Relaxed structures from a DFT study of HfHCpCl2 adsorbed on Hf/N-terminated HfN(100)

They can include metastable forms and reference structures, such as a clean host or a free molecule. Learned potentials proposed many of the starting structures, and made any amorphous part.

A slab (C5Cl2H6Hf41N40), relaxed in rev-vdW-DF2 with the first 40 atoms held:
94
Lattice="10.1277 0 0 0 10.1277 0 0 0 25" pbc="T T F"
N 0.01 0 6
Hf 5.074 0 6
N 3.048 1.013 6
Hf 8.112 1.013 6
Hf 1.023 2.026 6
N 6.087 2.026 6
Hf 4.061 3.038 6
N 9.125 3.038 6
N 2.035 4.051 6
Hf 7.099 4.051 6
Hf 0.01 5.064 6
N 5.074 5.064 6
Hf 3.048 6.077 6
N 8.112 6.077 6
N 1.023 7.089 6
Hf 6.087 7.089 6
N 4.061 8.102 6
Hf 9.125 8.102 6
Hf 2.035 9.115 6
N 7.099 9.115 6
Hf 0.01 0 8.265
N 5.074 0 8.265
Hf 3.048 1.013 8.265
N 8.112 1.013 8.265
N 1.023 2.026 8.265
Hf 6.087 2.026 8.265
N 4.061 3.038 8.265
Hf 9.125 3.038 8.265
Hf 2.035 4.051 8.265
N 7.099 4.051 8.265
N 0.01 5.064 8.265
Hf 5.074 5.064 8.265
N 3.048 6.077 8.265
Hf 8.112 6.077 8.265
Hf 1.023 7.089 8.265
N 6.087 7.089 8.265
Hf 4.061 8.102 8.265
N 9.125 8.102 8.265
N 2.035 9.115 8.265
Hf 7.099 9.115 8.265
Hf 5.063 0.023 10.526
Hf 8.093 1.016 10.508
Hf 1.049 2.034 10.529
Hf 7.068 4.043 10.515
Hf 0.018 5.053 10.523
Hf 3.05 6.044 10.518
Hf 6.081 7.075 10.511
Hf 9.126 8.091 10.523
Hf 2.041 9.121 10.519
N 0.003 0.001 10.553
N 3.054 1.019 10.582
N 6.085 2.026 10.569
Hf 4.064 3.036 10.64
N 9.12 3.034 10.563
N 2.036 4.045 10.552
N 5.072 5.067 10.573
N 8.105 6.06 10.554
N 1.034 7.089 10.56
N 4.059 8.093 10.564
N 7.093 9.113 10.559
Hf 9.115 3.032 12.697
Hf 8.123 6.081 12.695
Hf 1.007 7.086 12.703
Hf 4.063 8.091 12.695
Hf 7.105 9.099 12.696
Hf 10.119 10.113 12.69
Hf 3.025 0.979 12.821
N 8.132 0.996 12.79
N 0.977 2.002 12.805
Hf 6.109 1.986 12.831
Hf 1.997 4.062 12.814
N 7.113 4.053 12.778
Hf 5.085 5.082 12.843
N 10.119 5.062 12.843
N 3.037 6.092 12.779
N 6.091 7.099 12.795
N 2.025 9.088 12.826
N 5.083 10.08 12.809
N 4.075 3.059 12.868
N 9.119 8.096 12.856
H 2.377 4.093 14.771
H 2.208 0.06 15.021
Hf 3.872 2.876 15.093
Cl 6.373 2.121 15.369
Cl 4.981 5.18 15.417
C 2.575 0.866 15.669
H 0.848 2.296 15.752
C 1.807 1.973 16.147
H 4.556 0.068 16.351
C 3.76 0.799 16.465
C 2.533 2.599 17.193
C 3.737 1.871 17.393
H 2.224 3.49 17.736
H 4.518 2.107 18.112

A slab (C5Cl2H6Hf41N40), relaxed in rev-vdW-DF2 with the first 40 atoms held:
94
Lattice="10.1277 0 0 0 10.1277 0 0 0 25" pbc="T T F"
N 0.01 0 6
Hf 5.074 0 6
N 3.048 1.013 6
Hf 8.112 1.013 6
Hf 1.023 2.026 6
N 6.087 2.026 6
Hf 4.061 3.038 6
N 9.125 3.038 6
N 2.035 4.051 6
Hf 7.099 4.051 6
Hf 0.01 5.064 6
N 5.074 5.064 6
Hf 3.048 6.077 6
N 8.112 6.077 6
N 1.023 7.089 6
Hf 6.087 7.089 6
N 4.061 8.102 6
Hf 9.125 8.102 6
Hf 2.035 9.115 6
N 7.099 9.115 6
Hf 0.01 0 8.265
N 5.074 0 8.265
Hf 3.048 1.013 8.265
N 8.112 1.013 8.265
N 1.023 2.026 8.265
Hf 6.087 2.026 8.265
N 4.061 3.038 8.265
Hf 9.125 3.038 8.265
Hf 2.035 4.051 8.265
N 7.099 4.051 8.265
N 0.01 5.064 8.265
Hf 5.074 5.064 8.265
N 3.048 6.077 8.265
Hf 8.112 6.077 8.265
Hf 1.023 7.089 8.265
N 6.087 7.089 8.265
Hf 4.061 8.102 8.265
N 9.125 8.102 8.265
N 2.035 9.115 8.265
Hf 7.099 9.115 8.265
Hf 8.083 0.999 10.517
Hf 1.033 2.01 10.515
Hf 4.066 3.005 10.515
Hf 7.092 4.037 10.508
Hf 0.009 5.059 10.523
Hf 3.054 6.083 10.521
Hf 6.083 7.115 10.529
Hf 9.109 8.105 10.519
Hf 2.061 9.116 10.526
Hf 5.072 0 10.64
N 3.046 1.006 10.569
N 6.087 2.028 10.572
N 9.123 3.022 10.557
N 2.043 4.049 10.563
N 5.073 5.054 10.559
N 8.106 6.074 10.556
N 1.02 7.089 10.556
N 4.065 8.109 10.582
N 7.097 9.117 10.55
N 0.007 10.125 10.564
Hf 9.132 3.043 12.694
Hf 2.026 4.043 12.701
Hf 5.079 5.052 12.689
Hf 8.12 6.06 12.696
Hf 1.003 7.075 12.699
Hf 0.008 10.12 12.701
Hf 3.007 1.009 12.833
N 8.133 1.016 12.777
N 0.996 2.03 12.796
Hf 6.101 2.041 12.843
N 4.055 3.048 12.779
N 7.107 4.06 12.794
N 3.04 6.047 12.826
N 6.095 7.038 12.807
Hf 4.043 8.063 12.822
N 9.136 8.09 12.839
N 1.996 9.093 12.809
Hf 7.132 9.088 12.812
N 5.085 0.021 12.869
N 0.009 5.055 12.855
H 6.943 9.422 14.767
H 3.71 6.899 15.048
Hf 5.069 9.875 15.094
Cl 2.959 1.284 15.371
Cl 6.232 2.025 15.415
H 6.354 7.062 15.649
C 4.191 7.653 15.683
C 5.56 7.654 16.096
C 3.497 8.574 16.527
H 2.438 8.808 16.468
C 5.708 8.594 17.148
C 4.431 9.158 17.418
H 6.64 8.846 17.647
H 4.211 9.922 18.161

A slab (C5Cl2H6Hf41N40), relaxed in rev-vdW-DF2 with the first 40 atoms held:
94
Lattice="10.1277 0 0 0 10.1277 0 0 0 25" pbc="T T F"
N 0.01 0 6
Hf 5.074 0 6
N 3.048 1.013 6
Hf 8.112 1.013 6
Hf 1.023 2.026 6
N 6.087 2.026 6
Hf 4.061 3.038 6
N 9.125 3.038 6
N 2.035 4.051 6
Hf 7.099 4.051 6
Hf 0.01 5.064 6
N 5.074 5.064 6
Hf 3.048 6.077 6
N 8.112 6.077 6
N 1.023 7.089 6
Hf 6.087 7.089 6
N 4.061 8.102 6
Hf 9.125 8.102 6
Hf 2.035 9.115 6
N 7.099 9.115 6
Hf 0.01 0 8.265
N 5.074 0 8.265
Hf 3.048 1.013 8.265
N 8.112 1.013 8.265
N 1.023 2.026 8.265
Hf 6.087 2.026 8.265
N 4.061 3.038 8.265
Hf 9.125 3.038 8.265
Hf 2.035 4.051 8.265
N 7.099 4.051 8.265
N 0.01 5.064 8.265
Hf 5.074 5.064 8.265
N 3.048 6.077 8.265
Hf 8.112 6.077 8.265
Hf 1.023 7.089 8.265
N 6.087 7.089 8.265
Hf 4.061 8.102 8.265
N 9.125 8.102 8.265
N 2.035 9.115 8.265
Hf 7.099 9.115 8.265
Hf 8.105 0.998 10.508
Hf 1.022 2.02 10.523
Hf 4.066 3.045 10.521
Hf 7.096 4.077 10.529
Hf 10.122 5.067 10.519
Hf 3.073 6.078 10.526
Hf 9.096 8.088 10.518
Hf 2.046 9.1 10.515
Hf 5.079 10.095 10.515
N 3.056 1.01 10.563
N 6.086 2.015 10.559
N 9.118 3.035 10.556
N 2.033 4.05 10.556
N 5.078 5.071 10.582
N 8.109 6.079 10.55
N 1.02 7.086 10.564
Hf 6.085 7.09 10.64
N 4.059 8.096 10.569
N 7.099 9.117 10.572
N 0.008 10.111 10.557
Hf 0.017 0.004 12.694
Hf 3.039 1.005 12.701
Hf 6.092 2.013 12.689
Hf 9.132 3.022 12.696
Hf 2.015 4.037 12.699
Hf 1.021 7.081 12.701
N 5.068 0.01 12.78
N 8.119 1.021 12.794
N 4.053 3.009 12.827
N 7.107 3.999 12.807
Hf 5.055 5.025 12.822
N 0.021 5.051 12.839
Hf 8.145 6.05 12.812
N 3.008 6.055 12.809
Hf 4.019 8.099 12.833
N 9.145 8.105 12.777
N 2.008 9.119 12.796
Hf 7.114 9.13 12.843
N 1.021 2.016 12.855
N 6.098 7.11 12.869
H 7.955 6.382 14.767
H 4.714 3.861 15.056
Hf 6.081 6.834 15.094
Cl 3.971 8.37 15.371
Cl 7.244 9.113 15.415
H 7.362 4.017 15.647
C 5.2 4.613 15.69
C 6.571 4.611 16.096
C 4.513 5.536 16.537
H 3.454 5.773 16.483
C 6.726 5.552 17.146
C 5.452 6.119 17.423
H 7.661 5.802 17.64
H 5.238 6.884 18.166
